Q: What does optB88-vdW//rev-vdW-DF2 give for the surface reaction cyclo[C(CHCH3)CHCHCHCH](ads) → cyclo[C(CHCH2)CHCHCHCH](ads) + H(ads) on Mo(110) (remark: the same calculation in rev-vdW-DF2 missed its lab check)?
A: The barrier height from the adsorbed reactant to the transition state is 0.41 eV and the energy of the activated complex relative to the reactant in the gas phase is -3.09 eV.

Task: estimate the B2GP-PLYP-D3(BJ)//ωB97X-D3(BJ) result for the gas-phase ion-pair formation e⁻ + AuCl(PMe3) → Au(PMe3)⁺ + Cl⁻ + e⁻ (remark: not checked against measurements).
Answer: Eth (thermochemical, 0 K) 6.70 eV

Task: estimate the PBE0-D3(BJ)//ωB97X-D3(BJ) result for the gas-phase ion-pair formation e⁻ + BuPO3H2 → CH3CHCH2CH2P(O)(OH)2⁺ (rearranged) + H⁻ + e⁻ (parent molecule: butylphosphonic acid) (remark: not checked against measurements).
Answer: Eth (thermochemical, 0 K) 9.02 eV

Q: What does ωB97X-D3(BJ) give for the pre-reaction complex for the gas-phase abstraction reaction MoOF4 + SiCl3 → MoOF3 + SiCl3F (doublet spin state)?
A: The Mo–F distance (bond broken in the reaction) is 1.85 angstrom, the Mayer bond order of the Mo–F bond broken in the reaction is 0.84, the Si–F distance (bond formed in the reaction) is 2.97 angstrom and the Mayer bond order of the Si–F bond formed in the reaction is 0.02.

Q: What does RPBE//rev-vdW-DF2 give for the reaction CH3* → CH2* + H* on Rh(111) precovered with 6.0 CH3 per nm² (1.01 nm² cell) (remark: the search may have missed a lower arrangement of the layer)?
A: The barrier height from the adsorbed reactant to the transition state is 0.23 eV, the ETS − E(separately adsorbed products) is 0.50 eV and the change in transition-state energy from the clean surface, with both energies relative to the gas is 0.06 eV.

Q: What does r²SCAN give for an O atom (bonded to 1 In, 1 Ga and 1 Zn; 3.08 Å from the defect) at an O vacancy holding one H (charge -1; as H on metal; the missing O was bonded to 1 In and 3 Zn; nearest metals Zn at 1.7 Å, Zn at 1.9 Å, Zn at 2.6 Å, In at 3.1 Å and Ga at 3.3 Å) in amorphous InGaZnO4 (remark: not checked against measurements; a learned potential made the glass; metals trap two of the electrons, and in HSE06 such forms are almost never as stable as charge +1; without the cell's charged background, about 0.2 eV higher per unit of positive charge; with the core hole its sign may differ)?
A: The initial-state O 1s core-level binding energy shift relative to the O average in the defect-free film is -0.19 eV and the O 1s binding energy shift without final-state effects, relative to the same atom in the absence of the defect is 0.09 eV.

Task: estimate the DD-PBE0 on HSE06 geometries result for Cl on C's site next to a vacancy of C in 4H-SiC in P63mc (4H polytype, charge +2, spin 1/2, on the quasi-cubic site of C and the quasi-cubic site of C, about C1 symmetry, nucleus: Si with 3 C at 1.87 to 1.91 Å and 1 Si at 2.62 Å, 3.2 Å from the atom with the most spin).
Answer: Voronoi atomic spin population ρ 0.184 electrons

Task: estimate the HSE06 on r²SCAN+rVV10 geometries result for zirconium on the hafnium sublattice at the 90-degree head-to-tail (011) domain wall in Pca21-phase Hf0.5Zr0.5O2 (a twin that exchanges b and c, by the operation (a,c,b), cations ordered in planes that alternate along a, charge 0, defect at (0, 0, 0) of the non-polar parent's cell, one defect per 75 Å² of wall, wall moving with oxygen staying in its cation tetrahedron) (remark: not checked against measurements).
Answer: energy barrier for the domain wall to step through the defect in the easier direction 0.038 eV, activation energy of the single wall step that crosses the defect, taken in the harder direction 0.048 eV, Ea for domain-wall motion past the defect (overall, easy direction) 0.046 eV, maximum cumulative energy rise as the domain wall passes the defect, harder direction 0.050 eV and barrier to domain-wall motion in the defect-free reference, same wall area 0.041 eV

Task: estimate the rev-vdW-DF2 result for solid Ti(C5Me5)(C7H15N2)(Me)2 (C7H15N2 has SMILES CCN=C[N-]C(C)(C)C) (disordered molecular solid treated as ordered, P21/c symmetry, primitive cell of 4 formula units, packing assumed from the corresponding zirconium compound).
Answer: calculated density 1.192 g/cm^3 and unique-axis lattice constant 11.595 angstrom

Task: estimate the r²SCAN+rVV10//rev-vdW-DF2 result for N/Ti-terminated TiN(100) with adsorbed C2H6 (remark: the same calculation in rev-vdW-DF2 missed its lab check on binding energies).
Answer: harmonic ΔG_ads at 200 °C, 10 Pa 0.67 eV, harmonic ΔG_ads at 300 °C, 10 Pa 0.86 eV and harmonic ΔG_ads at 400 °C, 10 Pa 1.05 eV

Task: estimate the rev-vdW-DF2 result for the band of the O-H stretch of weakly hydrogen-bonded OH bonded to two Al (the lower in wavenumber of 2 such; one mode per cell) at the reacting site after the step O-H* + MoOCl4 → O-MoOCl3* + HCl on surface-hydroxylated α-Al2O3(0001) with bridge-bonded OH at an areal density of 15.3 nm⁻² (1.4 nm² surface cell) (remark: not checked against measurements; the product may have lower forms).
Answer: infrared intensity per cell for polarization perpendicular to the surface 75 km/mol

Q: What does HSE06-D3//r²SCAN+rVV10 give for S/m-ZrO2(-111), hydroxylated, 4.5 bridging OH nm⁻² (adsorbate density 0.75 nm^-2) (remark: not checked against measurements)?
A: The ΔE_ads (negative means binding) is -2.53 eV.

Q: What does r²SCAN molecular dynamics give for the nitrogen recoil atom in hexagonal AlN in P63mc (wurtzite, coordinated by 4 Al, 192-atom supercell at 0 K, recoil direction about 3° from [11-20] and 38° from the direction to a bonded neighbor, impact parameter 0.2 Å with the N atom 3.1 Å ahead) (remark: not checked against measurements)?
A: The TDE for any surviving defect is 19.7 eV and the TDE for Frenkel pair production (PKA or any other atom) is 19.7 eV.

Q: What does transition-state theory on optB88-vdW//r²SCAN+rVV10 give for the reaction HfI4 → HfI3* + I* at a full inhibitor layer of 3-hexyne (bound by hexyne → C6H9* + ½ H2; 3.2 per nm²), less one molecule per cell, on clean (0001) facet of Ru (1.57 nm² surface unit cell, gas-phase pressure of 10 Pa) (remark: not checked against measurements; from a constrained structure, not a true saddle; other bonds change too; the inhibitors move aside, over an unknown barrier; the rate leaves out the wait in a deeper state, so may be far too fast; the top may be a constrained point on the way into the layer; with estimated vibrations)?
A: The log10 of the net rate per site in s⁻¹ at 150 °C, ignoring competing reactions is 0.0, the log10 of the net rate per site in s⁻¹ at 250 °C, ignoring competing reactions is -2.1 and the log10 of the net rate per site in s⁻¹ at 350 °C, ignoring competing reactions is -4.0.

Task: estimate the GGA-PBEsol result for wurtzite AlN:Zr with 18.8% cation-site substitution and 6.25% of cation sites vacant for charge compensation (unstressed, disorder represented by a single Al36Zr9N48 quasirandom cell).
Answer: open-circuit longitudinal sound velocity along the c axis 8.25 km s⁻¹

Task: estimate the ωB97M-V//r²SCAN+rVV10 result for the reaction O-H* + Hf(NMe2)4 → O-Hf(NMe2)3* + HNMe2 (Hf(NMe2)4 = tetrakis(dimethylamido)hafnium) at a full inhibitor layer of butanethiol (bound by BuSH + OH* → C4H9S* + H2O; 3.1 per nm²) on a-Ta2O5 slab with 4.7 surface OH per nm² (surface cell area 1.27 nm²) (remark: not checked against measurements; one patch of a glass that a learned potential made; the slab has a lower form).
Answer: ΔE_rxn (separated reactants → adsorbed products) -2.15 eV and ΔEr for non-interacting reactants going to non-interacting products -1.60 eV

Q: What does PBE0-D3(BJ)//ωB97X-D3(BJ) give for the gas-phase dissociative ionization e⁻ + SiMeF2 → SiMeF + F⁺ + 2 e⁻ (remark: not checked against measurements)?
A: The Eth (thermochemical, 0 K) is 22.64 eV.

Task: estimate the PBE0-D3(BJ)/SMD//B3LYP-D4 result for oxidative attack of aqueous HO2⁻ on the Si–H bond of SiHF2-H (stepwise oxidation mechanism, 3 additional explicit waters, etchant concentration 1 mol/L) (remark: this method missed its lab check).
Answer: ΔG‡ at 25 °C (maximum rise in G from the reactants or any prior minimum) 80.2 kJ/mol and log10(k_Eyring/s⁻¹) per bond at 25 °C with 1 mol/L etchant -1.3

Task: estimate the PBE0-D3(BJ)/SMD//B3LYP-D4 result for the aqueous cleavage of the B-N bond of B(OH)2-NHB(NH2)2 (a cluster model of boron nitride) by water (helped by H3PO4) (3 added explicit waters, c(etchant) = 1 mol/L, along the associative path) (remark: this method missed its lab check; in ωB97M-V/SMD it lies below a neighboring minimum, so is no barrier from that side).
Answer: G(TS2) − G(separated reactants) for H transfer at 25 °C 12.7 kJ/mol

Task: estimate the r²SCAN-D4//ωB97X-D3(BJ) result for the polar dissociation of an isolated IrF2Cl2 molecule to IrF2Cl⁺ and Cl⁻ by electron impact (remark: not checked against measurements; a ground state's spin is unsure).
Answer: Eth (thermochemical, 0 K) 9.52 eV

Q: What does RPBE//rev-vdW-DF2 give for the elementary step Mo(OH)N* → MoON* + H* on β-Mo2N(001) (Mo/N termination) (remark: this method puts whole depositions too far uphill)?
A: The ΔE of reaction with adsorbates at infinite separation is -0.05 eV.

Q: What does r²SCAN give for wurtzite GaN with 12.5% Mg and 4.17% Mo on the cation sublattice (unstressed, disorder represented by a single Ga40Mg6Mo2N48 quasirandom cell) (remark: not checked against measurements)?
A: The cell parameter a is 3.221 angstrom and the unit-cell parameter c is 5.201 angstrom.

Task: estimate the PBEsol + Boltzmann transport with a constant mean free path result for orthorhombic YPdGe in Imm2 (geometry optimized at the r²SCAN level, axis convention a < c < b) (remark: the same calculation in r2SCAN missed its lab check; so anisotropic that a polycrystal's value can lie far from the mean).
Answer: ordinary low-field Hall coefficient RH for B ∥ a at 295 K (negative for electrons) 0.871 ×10⁻¹⁰ m³/C, ordinary Hall coefficient for B ∥ b and ωcτ ≪ 1 at 295 K (RH < 0 for electrons) 6.77 ×10⁻¹⁰ m³/C, low-field ordinary RH (295 K, H ∥ c) 6.31 ×10⁻¹⁰ m³/C and orientationally averaged weak-field ordinary Hall coefficient at 295 K 4.65 ×10⁻¹⁰ m³/C

Task: estimate the rev-vdW-DF2//r²SCAN+rVV10 result for CHF3 on fluorinated monoclinic HfO2(001) with F_br at 7.6 nm⁻² (molecularly adsorbed at 0.95 per nm²) (remark: not checked against measurements; one of several forms of this termination; the surface is metastable, as it has a lower form).
Answer: ΔE_ads (negative means binding) -0.45 eV